compound, symmetry, system, functional, remark, result
reaction ZrCp2Cl2(g) + 17/2 SiH2Cl2(g) → ZrSi2(s) + 13/2 SiCl2(g) + 5 C2H4(g) + 1/2 H2(g) + 6 HCl(g), -, -, r²SCAN+rVV10//rev-vdW-DF2, "this method missed its lab check, putting depositions too far uphill", "ΔE_elec of reaction 17.74 eV; ΔrG at 200 °C, pi = 1 bar for every gas 11.47 eV; ΔrG at 300 °C, pi = 1 bar for every gas 10.17 eV; ΔrG at 400 °C, pi = 1 bar for every gas 8.88 eV"
β-Si3N4, -, "(O_N–V_N) defect complex, N sites with 3 Si ligands, mean bond length 1.73 Å, and 3 Si ligands, mean bond length 1.74 Å, net spin moment 0 μB when the charge is +2 and 1 μB when it is +1, metastable geometry at charge +2", HISS, one charge is never the lowest (negative U); the pair isn't bound at some charges; such values missed their lab check, "Franck–Condon energy EFC in final charge state +2, from the ground-state geometry of initial charge state +1 1.60 eV; Huang–Rhys factor on the q = +2 potential energy surface, starting from the q = +1 structure 38; effective phonon energy at charge +2, +2/+1 configuration coordinate 38 meV; Franck–Condon energy EFC in final charge state +1, from the ground-state geometry of initial charge state +2 1.96 eV; Huang–Rhys factor on the q = +1 potential energy surface, starting from the q = +2 structure 42; effective phonon energy at charge +1, +2/+1 configuration coordinate 44 meV"
zincblende GaP, F-43m, "point defect Ir_Ga, net spin moment: 3 μB for charge -1, 2 μB for charge -2", HISS, the spin is unsure; such values missed their lab check, free-to-bound emission linewidth at 0 K (electron capture in charge state -1) 0.14 eV; emission bandwidth at 0 K for hole capture by a center of charge -2 0.15 eV
NH2-terminated α-cristobalite SiO2(101) at 4.9 NH2 nm⁻², -, "etch step (*O)3Si(NH2) + HF(g) → (*O)2SiF(NH2) + *OH (HF breaking the Si-O back bond), lateral cell size: 1.63 nm²", HSE06-D3(BJ)//r²SCAN+rVV10 with a CCSD(T) cluster correction, "not checked against measurements; the surface is metastable, as it has a lower form", reactant adsorption energy (negative if bound) -0.63 eV; reaction energy ΔEr (product relative to isolated reactants) 0.29 eV
"V_O defect in amorphous In-Mg oxide, In/Mg = 5/1", -, "mean over sites, EF = Ec, versus ½O2", DD-PBE0, a learned potential made the glass; not checked against measurements, energy required to form the defect in charge state +2 2.84 eV
reaction Co(acac)3(g) + 1/2 Si2H6(g) → CoSi(s) + 9/2 C2H4(g) + 6 CO(g) + 3 H2(g), -, acac: acetylacetonate, optB88-vdW//rev-vdW-DF2, "this method missed its lab check, putting depositions too far uphill", "ΔE_elec of reaction 9.68 eV; ΔrG at 200 °C, pi = 1 bar for every gas -0.20 eV; ΔrG at 300 °C, pi = 1 bar for every gas -2.01 eV; ΔrG at 400 °C, pi = 1 bar for every gas -3.80 eV"
individual Sb atom on the (111) surface of Au, -, -, PBEsol, not checked against measurements, adatom binding energy relative to the free atom (negative = bound) -3.598 eV
clean rutile TiO2 (110) surface, -, "ordered monolayer of C6H6O (R-OH → RO* + H*, R = phenyl, H* on a surface anion), 2.61 molecules/nm², 1 per cell", r²SCAN+rVV10 on rev-vdW-DF2 geometries, not checked against measurements; sensitive to the slab's thickness, grafting energy per molecule from the vapour onto the ungrafted surface (favourable when negative) -1.66 eV
the aqueous cleavage of the Si-O bond of Si(OH)3-OSi(OH)3 (a cluster model of SiO2) by HF, -, "1 further explicit water, etchant at 1 mol/L, associative path", B3LYP-D4/C-PCM, this method missed its lab check, increase in Gibbs energy at 25 °C across the pair of points setting the barrier in ωB97M-V 75.3 kJ mol⁻¹
uncovered (0001) face of cobalt, -, "O atom (in C11H10Co2O5; bonded to C, and to Co of the surface; one of 3 alike) of the adsorbed product of the step CCTBA → CO* + C11H10Co2O5* (CCTBA dissociates at its Co-C bond), surface concentration Γ = 1.19 nm⁻²", r²SCAN+rVV10, the product may have lower forms, "oxygen–carbon bond length 1.21 angstrom; O(adsorbate)-Co(surface) bond distance 2.20 angstrom; height along the surface normal, measured from the adsorbate-free slab's topmost heavy atom 2.2 angstrom"
Si on Al's site near the interface of Al2O3 on Si(001), -, "7.1 Å into the amorphous Al2O3 from interface 2, the lower (001) face of Si against Al2O3, at a site bonded to 5 O, Fermi level at the VBM of Si, against Si and fcc Al", HISS, one site in one model; includes a wider rearrangement of the stack; not converged with the cell's size; a hybrid's energy for a metal is a doubtful reference; not checked against measurements, formation energy of the +1 charge state 0.60 eV
SiH2I2* → SiH2I* + I* step on Ni-terminated δ-Ni2Si (100) (indexed with b < a < c) bearing a precoverage of 22.9 Ni per square nanometre, -, periodic surface cell of 1.05 square nanometres, harmonic transition-state theory on optB88-vdW//rev-vdW-DF2, the same calculation in rev-vdW-DF2 missed its lab check on clean surfaces' barriers; it may split as it lands; the saddle is mainly another motion than the bond's breaking; further bonds break past the saddle, base-10 logarithm of the forward reaction rate constant in s⁻¹ at 200 °C 12.1; base-10 logarithm of the forward reaction rate constant in s⁻¹ at 300 °C 12.2; base-10 logarithm of the forward reaction rate constant in s⁻¹ at 400 °C 12.2
"hydroxylated monoclinic HfO2(001), with 7.6 bridging OH per nm²", -, "band of the antisymmetric Mo-O stretch of O bonded to two Hf and Mo (mixed with the symmetric Hf-O stretch of O bonded to two Hf and Mo; the lower in wavenumber of 2 such; one mode per cell) at the reacting site after the step O-H* + O-MoO2Cl* → (O)2MoO2* + HCl (earlier: MoO2Cl2 binds at O-H and loses Cl as HCl), 1.1 nm² cell", r²SCAN+rVV10, "such values missed their lab check in r2SCAN+rVV10; the product may have lower forms; less sure, as it couples to atoms that were held", harmonic vibrational wavenumber ν̃ 555 cm⁻¹
the gas-phase protolysis TaF5 + CH3SH → Ta(CH3S)F4 + HF, -, -, PW6B95-D3(BJ)//ωB97X-D3(BJ), the same calculation in ωB97M-V missed its lab check on transition metals' reaction enthalpies, molar reaction enthalpy ΔrH at T = 298 K 58.4 kJ mol⁻¹
a-GaZnO (Ga:Zn = 1:5), -, "O atom (neighbours Zn at 1.89 Å (which has 4 O), Ga at 1.90 Å (5 O), Zn at 1.94 Å (4 O); 3.5 Å from the defect) at an O vacancy (charge 0; the missing O was bonded to 1 Ga and 3 Zn; nearest metals Zn at 1.6 Å, Ga at 1.6 Å, Zn at 2.4 Å, Zn at 2.4 Å and Ga at 3.2 Å)", r2SCAN, not checked against measurements; a learned potential made the glass; with the core hole its sign may differ, "initial-state O 1s core-level binding energy shift relative to the O average in the defect-free film -0.51 eV; O 1s BE shift (initial state only, same atom, defective minus pristine) -0.43 eV"
fluorinated m-HfO2(-111) with 18.3 F/nm², -, "reaction Hf* + 4 F* + 4 CH3SH(g) → Hf vacancy + Hf(SCH3)4(g) + 4 HF(g) at a top Hf atom (originally bonded to 6 F; already out on the surface, 6.3 Å from its lattice site), reconstructed surface, 1.31 nm² cell", ωB97M-V//r²SCAN+rVV10, "r2SCAN+rVV10 missed its lab check on which materials etch; the surface has many rebuilt forms, and lower ones may exist; the surface is metastable, as it has a lower form", total reaction energy per atom removed 6.30 eV
amorphous phase of Hf2Si2O5N2, -, "reaction Hf-O + HCl → Hf-Cl + H-O of one molecule with one Hf-O bond, at a typical Hf–O–Hf linkage of 132°, breaking bond 1.97 Å, target Hf bonded to 4 O and 2 N, leaving O to 2 Hf", PBE0-D3(BJ) on r²SCAN+rVV10 geometries, the same calculation in r2SCAN+rVV10 missed its lab check on reaction energies; a learned potential made the glass; other bonds change too; the search is unsure in glasses with a metal; the molecule falls apart with no barrier; the attacked bond doesn't fully break, overall reaction energy from the free gas molecule and guest-free glass to the product (negative if downhill) 0.25 eV
cubic BN, F-43m, "(S_N–H_i) defect complex, charge +1, spin 1/2, about Cs symmetry, nucleus: B with 4 N at 1.53 to 1.59 Å, 2.21 Å from the atom with the most spin, mean of 2 alike", HSE06, this charge is never the stable one; in a test radical the isotropic part was over 25% off the all-electron value, principal ¹¹B hyperfine coupling constant of smallest magnitude 11.8 MHz; ¹¹B principal hyperfine component A2 (intermediate in magnitude) 13.8 MHz; boron-11 HFC principal value (largest in magnitude) 15.9 MHz; core contribution to A_iso(¹¹B) -0.04 MHz
clean Ge(001)-(2×1) surface, -, "band of the symmetric C-H stretch of CH3 bonded to Si (one mode per cell) at the reacting site after the step SiH3CH3(g) → SiH2CH3* + H* (at the two atoms of one dimer (bare Ge and bare Ge)), slab model with a cell area of 2.6 nm²", PBEsol, "not checked against measurements; the product may have lower forms; rough, from few k-points", "IIR per cell (in-plane, x + y) 4.1 km/mol"
amorphous In-Ga-Zn oxide (In:Ga:Zn = 2:1:3), -, "O atom (bonded to 2 In and 2 Zn; 3.90 Å from the defect) at interstitial H (charge -1; as a hydroxyl; nearest metals Zn at 2.5 Å, Ga at 2.7 Å, Zn at 2.7 Å, In at 2.9 Å and In at 2.9 Å)", r2SCAN, "not checked against measurements; a learned potential made the glass; it may ionize in a larger cell; metals trap two of the electrons, and in HSE06 such forms are almost never as stable as charge +1; includes a lasting rearrangement of the glass; without the cell's charged background, about 0.2 eV higher per unit of positive charge; with the core hole its sign may differ", "initial-state O 1s core-level binding energy shift relative to the O average in the defect-free film 0.09 eV; O 1s BE shift (initial state only, same atom, defective minus pristine) 0.25 eV"
amorphous In-Ga oxide (In:Ga = 1:1), -, "Ga atom (bonded to 4 O; 3.04 Å from the defect) at an O vacancy (charge 0; the missing O was bonded to 3 In and 1 Ga; nearest metals In at 1.7 Å, Ga at 1.8 Å, In at 2.2 Å, In at 2.6 Å and Ga at 3.0 Å)", r2SCAN, "such values missed their lab check; a learned potential made the glass; the sign means little, as η is near 1", nuclear quadrupole coupling constant C_Q of ⁷¹Ga -25.1 MHz; quadrupolar asymmetry parameter ηQ 0.92
reaction Ru(EtCp)(dmpd)* → Ru(EtCp)* + dmpd* on Ru(10-15) precovered with 1.2 (EtCp) per nm², -, "1.69 nm² cell, dmpd: 2,4-dimethylpentadienyl", rev-vdW-DF2, this method missed its lab check on clean surfaces' barriers; the clean surface was searched harder than the layer, difference in gas-referenced transition-state energy between the covered and clean surfaces (covered − clean) 0.25 eV
bixbyite In2O3, Ia-3, "point defect Cr_In, C2 In site, q = 0, 3 unpaired spins", HSE06, -, on-site IFC of Cr (softest axis) 13.9 eV/Å²; intermediate principal value of the onsite force-constant tensor Φii of the chromium atom 17.1 eV/Å²; on-site spring constant k_max of chromium in the direction of greatest stiffness 18.5 eV/Å²
A-type La2O3, -, "(N_O–H_i) defect complex, charge -1, spin 1/2, on the O site with 6 La at a mean 2.73 Å, about C3v symmetry, nucleus: O with 4 La at 2.33 to 2.42 Å, 3.82 Å from the atom with the most spin, mean of 3 alike", DD-PBE0 on HSE06 geometries, this charge is never the stable one, isotropic part of the ¹⁷O hyperfine tensor -0.80 MHz; ¹⁷O anisotropic HFCC A_aniso (A∥ = A_iso + 2A_aniso) -2.46 MHz; eQV_zz/h at the ¹⁷O nucleus 0.79 MHz; atomic spin population (Voronoi partitioning) 0.044 electrons